Simulation summary

We ran QSGW on BiGeTe₃ [R3̄] and found that its smallest direct gap from quasiparticle self-consistent GW is 1.07 eV.
When N₂ScTi₂ [Immm] is calculated with r2SCAN+rVV10, the net magnetization is 0.00 μ_B/atom.
We ran r²SCAN on FeGa₃ (iron trigallide) [P4₂/mnm] and found that its net magnetization is 0.00 μ_B/atom.
We ran r²SCAN on KCdAs [P4/nmm] and found that its mass density is 4.55 g/cm3, its formation energy with respect to competing phases is -102 meV atom⁻¹ and its atomisation energy per atom is 2.16 eV/atom.